Computed values

At the RPBE//rev-vdW-DF2 level, the reaction Ru(acac)2* + H* → Ru(acac)* + Hacac* on Ru(10-15) (Hacac: acetylacetone (enol), acac: acetylacetonate) (remark: close to its periodic image, so may depend on the cell's size) shows an activation barrier from reactants adsorbed at infinite separation of 1.32 eV.
At the optB88-vdW//rev-vdW-DF2 level, the surface step CH2CCH2* + O* → CH2CCH* + OH* on the (111) face of iridium (remark: the same calculation in rev-vdW-DF2 missed its lab check) shows an activation barrier from reactants adsorbed at infinite separation of 1.43 eV.
According to optB88-vdW//rev-vdW-DF2, the surface step NH3* + O* → NH2* + OH* on the (111) face of molybdenum (remark: the same calculation in rev-vdW-DF2 missed its lab check) has an activation barrier from reactants adsorbed at infinite separation of 0.27 eV.
At the RPBE//rev-vdW-DF2 level, the reaction CuCl* + SiH3* → Cu* + SiH3Cl* on Cu(111) (remark: the saddle is only one stage's, and another may be higher; DFT didn't follow the whole path) shows an activation barrier from reactants adsorbed at infinite separation of 0.55 eV.
At the rev-vdW-DF2 level, the surface step WOCl4* + Al* → WOCl3* + AlCl* on the (110) face of tungsten (remark: this method missed its lab check; the barrier may be too low, as DFT didn't follow the whole path) shows an activation barrier from reactants adsorbed at infinite separation of 0.17 eV.
At the RPBE//rev-vdW-DF2 level, the elementary step cyclo[CH(O)CH2CH2CHCHCH]* + O* -> cyclo[CH(O)CH2CHCHCHCH]* + OH* on the Rh(111) surface shows an activation barrier from reactants adsorbed at infinite separation of 1.36 eV.
At the RPBE//rev-vdW-DF2 level, adsorbed NH3 + adsorbed F → adsorbed NH2 + adsorbed HF on Al-terminated Al3Ta(110) (remark: a lower minimum lies just before the saddle) shows an activation barrier from reactants adsorbed at infinite separation of 1.36 eV.
At the r2SCAN+rVV10//rev-vdW-DF2 level, the reaction Rh(acac)3* + H* → Rh(acac)2* + Hacac* on Si-terminated MnP-type RhSi(011) (axes b < a < c) (Hacac: acetylacetone (enol), acac: acetylacetonate) (remark: the same calculation in rev-vdW-DF2 missed its lab check; the path may rise further; only an estimate, as no saddle converged) shows an activation barrier from reactants adsorbed at infinite separation of 0.95 eV.
According to r2SCAN+rVV10//rev-vdW-DF2, MoNF3* + H* → MoNF2* + HF* on the Mo/N-terminated β-Mo2N(001) surface (remark: the same calculation in rev-vdW-DF2 missed its lab check) has an activation barrier from reactants adsorbed at infinite separation of 2.52 eV.
According to rev-vdW-DF2, the reaction TiCpCl3* + AlH(CH3)2* → TiCpCl2* + AlH(CH3)2Cl* on Al-terminated Al3Ti(110) (remark: this method missed its lab check) has an activation barrier from reactants adsorbed at infinite separation of 0.03 eV.
According to optB88-vdW//rev-vdW-DF2, the reaction NbBr* + H* → Nb* + HBr* on Si-terminated NbSi2(10-12) (remark: the same calculation in rev-vdW-DF2 missed its lab check; only an estimate, as no saddle converged) has an activation barrier from reactants adsorbed at infinite separation of 2.50 eV.
According to RPBE//rev-vdW-DF2, the reaction Ti(N(CH3)2)3(Cp)* + H* → Ti(N(CH3)2)3* + CpH* on N/Ti-terminated TiN(100) (remark: the path may rise further; a lower path, on which other bonds change too, may exist; only an estimate, as no saddle converged) has an activation barrier from reactants adsorbed at infinite separation of 1.82 eV.
At the optB88-vdW//rev-vdW-DF2 level, the surface reaction Ir(CH2CHCH2)(ads) + H(ads) → Ir(ads) + CH3CHCH2(ads) on Si-terminated IrSi(011) (b < a < c setting) (remark: the same calculation in rev-vdW-DF2 missed its lab check; the saddle is only one stage's, and another may be higher; the barrier may be far too high, as the path may not begin at the reactant's lowest pose; DFT didn't follow the whole path) shows an activation barrier from reactants adsorbed at infinite separation of 1.57 eV.
According to rev-vdW-DF2, ScCp2Cl dechlorination (ScCp2Cl* + Al(CH3)3* → ScCp2* + Al(CH3)3Cl*) over Al/Sc-terminated Al3Sc(111) (remark: this method missed its lab check; a lower path, on which other bonds change too, may exist; only an estimate, as no saddle converged) has an activation barrier from reactants adsorbed at infinite separation of 0.62 eV.
According to rev-vdW-DF2, the reaction H2O* + I* → HI* + OH* on Ni/Si-terminated NiSi(111) (remark: this method missed its lab check) has an activation barrier from reactants adsorbed at infinite separation of 0.61 eV.
At the RPBE//rev-vdW-DF2 level, adsorbed MoOCl4 + adsorbed Si → adsorbed MoOCl3 + adsorbed SiCl on Si-terminated tetragonal MoSi2(112) (remark: the surface itself rearranges) shows an activation barrier from reactants adsorbed at infinite separation of 0.80 eV.
At the RPBE//rev-vdW-DF2 level, adsorbed MoBr2 + adsorbed H → adsorbed MoBr + adsorbed HBr on Si-terminated Mo3Si(110) shows an activation barrier from reactants adsorbed at infinite separation of 1.00 eV.
According to r2SCAN+rVV10//rev-vdW-DF2, the Al(C2H5)3F* + RuF4* → Al(C2H5)2F* + Ru(C2H5)F4* step on the (100) surface of RuAl with Al termination (remark: the same calculation in rev-vdW-DF2 missed its lab check; the barrier may be too low, as DFT didn't follow the whole path) has an activation barrier from reactants adsorbed at infinite separation of 1.15 eV.
According to r2SCAN+rVV10//rev-vdW-DF2, Rh(C2H5)(PF3)2* + H* -> Rh(PF3)2* + C2H6* on Al/Rh-terminated RhAl (110) (remark: the same calculation in rev-vdW-DF2 missed its lab check) has an activation barrier from reactants adsorbed at infinite separation of 0.46 eV.
According to optB88-vdW//rev-vdW-DF2, the reaction C2H5* + O* → CH3CH* + OH* on Co(0001) (remark: the same calculation in rev-vdW-DF2 missed its lab check) has an activation barrier from reactants adsorbed at infinite separation of 1.19 eV.